First-principles data

dissociation of adsorbed Hf(NH2)Br4 into adsorbed Hf(NH)Br4 and H on the Hf/N-terminated HfN(100) surface by optB88-vdW//rev-vdW-DF2 (remark: this method puts whole depositions too far uphill) => energy change of the surface reaction, each species adsorbed on its own -0.36 eV
added Ni atom in a-ZrSiO4, net charge +2, mean of the cells by DD-PBE0 on r2SCAN geometries (remark: not checked against measurements; a learned potential made the glass) => E_m for migration 10 Å away from the lowest-energy site 2.01 eV